1. low-density amorphous InGaZnO4 (5.53 g/cm³), O atom (bonded to 2 In and 1 Ga at 1.83 to 2.14 Å), quenched structure 5, no defects: r2SCAN with semicore states (remark: such values missed their lab check; a learned potential made the glass) NQCC C_Q for ¹⁷O 3.78 MHz
2. amorphous Ga-Zn oxide (Ga:Zn = 1:1), O atom (bonded to 1 Ga and 2 Zn at 1.83 to 1.97 Å) (the lower in coupling of 2 such), defect-free, quenched sample 1: HSE06 on r2SCAN geometries (remark: such values missed their lab check; a learned potential made the glass) NQCC C_Q for ¹⁷O 3.83 MHz
3. amorphous In2O3, O atom (bonded to 4 In at 2.15 to 2.60 Å), quenched structure 1, no defects: HSE06 on r2SCAN geometries (remark: such values missed their lab check; a learned potential made the glass) NQCC C_Q for ¹⁷O 3.62 MHz
4. In-Zn-O in the amorphous phase (In:Zn at. ratio 1:3), O atom (bonded to 2 In and 2 Zn; 2.24 Å from the defect) at an O vacancy (charge +2; the missing O was bonded to 1 In and 4 Zn; nearest metals Zn at 2.0 Å, Zn at 2.0 Å, In at 2.3 Å, Zn at 2.8 Å and Zn at 2.9 Å): r²SCAN (remark: such values missed their lab check; a learned potential made the glass) NQCC C_Q for ¹⁷O 1.41 MHz, quadrupole asymmetry parameter η 0.29
5. a-In–Ga–Zn–O with cation ratio In:Ga:Zn = 5:1:6, O atom (bonded to 2 In and 2 Zn; 3.20 Å from the defect) at an O vacancy (charge +2; the missing O was bonded to 1 In and 3 Zn; nearest metals Zn at 2.0 Å, In at 2.3 Å, Zn at 2.4 Å, Zn at 2.5 Å and In at 3.6 Å): LAK on r2SCAN geometries (remark: such values missed their lab check; a learned potential made the glass) NQCC C_Q for ¹⁷O -1.43 MHz
6. amorphous In-Zn oxide (In:Zn = 1:1), O atom (neighbours In at 2.06 Å (which has 5 O), In at 2.14 Å (5 O), In at 2.19 Å (6 O); 3.16 Å from the defect) at an O vacancy (charge 0; the missing O was bonded to 3 In and 1 Zn; nearest metals In at 2.0 Å, In at 2.4 Å, Zn at 2.6 Å, In at 2.8 Å and Zn at 3.4 Å): HSE06 on r2SCAN geometries (remark: such values missed their lab check; a learned potential made the glass) NQCC C_Q for ¹⁷O 3.08 MHz, quadrupole asymmetry parameter η 0.32
7. a-In–Ga–Zn–O with cation ratio In:Ga:Zn = 2:2:1, O atom (bonded to 2 Ga and 1 Zn at 1.83 to 1.90 Å), quenched structure 5, no defects: r²SCAN (remark: such values missed their lab check; a learned potential made the glass) NQCC C_Q for ¹⁷O 5.81 MHz, quadrupole asymmetry parameter η 0.24
8. a-In–Ga–Zn–O with cation ratio In:Ga:Zn = 10:1:1, O atom (of a hydroxyl; neighbours Ga at 1.95 Å (which has 4 O), In at 2.40 Å (6 O), In at 2.58 Å (6 O); H at 0.989 Å; 0.99 Å from the defect) at interstitial H (charge -1; as a hydroxyl; nearest metals Ga at 2.4 Å, In at 2.8 Å, In at 3.0 Å, In at 3.1 Å and In at 3.1 Å): HSE06 on r2SCAN geometries (remark: such values missed their lab check; a learned potential made the glass; metals trap two of the electrons, and in HSE06 such forms are almost never as stable as charge +1; includes a lasting rearrangement of the glass) NQCC C_Q for ¹⁷O 6.59 MHz, quadrupole asymmetry parameter η 0.70